Simulation summary

crystal & space group & theory & remark & excess enthalpy over a mechanical mixture of P42/nmc HfO$_2$ and P42/nmc TiO$_2$ [meV atom⁻¹] \\
\hline
tetragonal ordered Hf$_{0.75}$Ti$_{0.25}$O$_2$ & No. 121 & r2SCAN & doubtful: it includes the strain energy of another functional's geometry & -30.03 \\
tetragonal ordered Hf$_{0.5}$Ti$_{0.5}$O$_2$ & No. 88 & PBEsol & doubtful: the cell and its end members may not have kept one structure & -57.57 \\
tetragonal ordered Hf$_{0.25}$Ti$_{0.75}$O$_2$ & No. 121 & r2SCAN & doubtful: it includes the strain energy of another functional's geometry & -11.28 \\